With ωB97M-V//PBE0-D3(BJ), we obtain for the gas-phase reaction Al(CH3CH(CH2)CH3)Cl2 → Al(CH3)Cl2 + CH3CHCH2 (remark: not checked against measurements) a Δ$_r$H(298 K) of 80.0 kJ/mol. When CoSi2 (Fm-3m) is measured, the work function is 4.4 eV (approximate mid-value of reported values). Calculations on a (110)-oriented surface of CoSi$_2$ (cobalt disilicide) (Fm$\bar{3}$m, No. 225) with RPBE//rev-vdW-DF2 (remark: not checked against measurements) yield a work function Φ of 4.8 eV. Calculations on Mg-substituted polar orthorhombic HfO$_2$ with Mg on 3.12% of cation sites and 1.56% of the O sites vacant to compensate it ((001) film at +1% biaxial strain, one quasi-random Hf31MgO63 cell, uniform polarization reversal through the tetragonal structure) with r2SCAN+rVV10 (remark: the tetragonal structure is distorted) yield an anion switching displacement relative to the cations (mean) of 0.524 Å and a path-averaged effective charge of an anion of -1.91 e. With binary-encounter-Bethe (BEB) theory on Hartree-Fock orbitals with an ωB97M-V threshold, we obtain for gaseous CoCl2(NHMe2) (name: dichloro(dimethylamine)cobalt) (remark: not checked against measurements; Hartree-Fock's electronic state may differ from DFT's) a peak value of the total electron ionisation cross-section Q$_{ion}$ of 16.6 Å² and an incident electron energy at maximum ionization cross section of 78 eV. Calculations on Mn on C's site in 4H-SiC (P63mc) (4H polytype, quasi-cubic (k) C site, charge +2, 3 unpaired electrons, Mn relaxed off the site, like an interstitial beside a vacancy, no free-carrier scattering, 1e20 defects/cm³, averaged over directions) with HSE06 (partly with r2SCAN force constants) + T-matrix and Boltzmann transport (remark: the same calculation in r2SCAN missed its lab check on dopants that give free carriers; the defect's scattering is probably a little low; leaves out scattering by the defect's spin or reorientation; from a small supercell, whose images affect the defect strongly) yield a lattice thermal conductivity κ$_L$ at room temperature for a boundary mean free path of 20 nm of 21.7 W/m-K, a lattice thermal conductivity κ$_L$ at room temperature for a boundary mean free path of 100 nm of 39.8 W/m-K and a lattice thermal conductivity κ$_L$ at room temperature for a boundary mean free path of 1000 nm of 63.8 W/m-K. Calculations on SiCl$_3$CH$_2$CHCH$_2$ adsorbed on Si-terminated PtSi(011) (axes b < a < c) with rev-vdW-DF2 (remark: this method missed its lab check on binding energies) yield an adsorption Gibbs free energy ΔG$_{ads}$(T, p) at T = 200 °C and p = 10 Pa, harmonic approximation of -0.26 eV, an adsorption Gibbs free energy ΔG$_{ads}$(T, p) at T = 300 °C and p = 10 Pa, harmonic approximation of 0.05 eV and an adsorption Gibbs free energy ΔG$_{ads}$(T, p) at T = 400 °C and p = 10 Pa, harmonic approximation of 0.36 eV. With HSE06 on r2SCAN geometries, we obtain for one excess Ir atom in hydrogenated a-SiN at 20 at.% H (mean over cells' lowest sites) (remark: not checked against measurements; the glass is a bond-switching model) a (3+/+) CTL above the VBM of 0.54 eV and a (+/−) CTL above the VBM of 2.33 eV. With LAK on r2SCAN geometries, we obtain for the nearest metal to an H on metal at an O vacancy holding one H (charge +1) in InGaZnO$_4$ in a low-density amorphous state at 4.75 g/cm³ (remark: such values missed their lab check, which had only other elements; a learned potential made the glass; some sites include a lasting rearrangement of the glass) a mean magnitude of the ¹¹⁵In quadrupolar coupling constant C_Q over 7 sites where that atom is In of 262 MHz, an unsigned quadrupolar coupling C_Q of the ¹¹⁵In nucleus, lowest value among 7 sites where the species is In of 184 MHz, a maximum magnitude of the ¹¹⁵In quadrupolar coupling constant C_Q over 7 In sites of 394 MHz and a site-to-site variation in the absolute ¹¹⁵In quadrupole coupling constant C_Q (1σ, 7 indium sites) of 70 MHz. Calculations on cobalt replacing boron in c-boron arsenide (with the pure elements as reservoirs) with rev-vdW-DF2 with HSE06 band edges (remark: not checked against measurements) yield a ΔH$_f$ (E$_F$ = E$_{VBM}$ + E$_g$/2) of 2.11 eV and a preferred defect charge q with the electron chemical potential at mid-gap of 0.00 e. With rev-vdW-DF2, we obtain for cyclo[CH2CH2CH2CHCH] adsorbed on W(110) (remark: this method missed its lab check on binding energies) an adsorption Gibbs free energy ΔG$_{ads}$(T, p) at T = 200 °C and p = 10 Pa, harmonic approximation of -0.65 eV, an adsorption Gibbs free energy ΔG$_{ads}$(T, p) at T = 300 °C and p = 10 Pa, harmonic approximation of -0.36 eV and an adsorption Gibbs free energy ΔG$_{ads}$(T, p) at T = 400 °C and p = 10 Pa, harmonic approximation of -0.09 eV. Calculations on the gas-phase dissociation MoCp(OH)⁻ → Mo(OH)⁻ + Cp with ωB97M-V//ωB97X-D3(BJ) (remark: not checked against measurements) yield a 0 K dissociation energy of 3.68 eV. Calculations on an O atom (bonded to 1 In, 1 Ga and 2 Zn at 1.84 to 2.38 Å) in amorphous multicomponent oxide with In, Ga and Zn cations in a mole ratio of 2:1:3 (defect-free, quenched sample 2) with HSE06 on r2SCAN geometries (remark: such values missed their lab check; a learned potential made the glass) yield a ¹⁷O NMR quadrupolar coupling parameter C_Q of 2.20 MHz.